DFT results

We ran GGA-PBEsol on CdZnF4 (space group Cmmm) (at 6 GPa) (remark: without LO-TO splitting) and found that its top zone-centre optical mode is 531 cm^-1.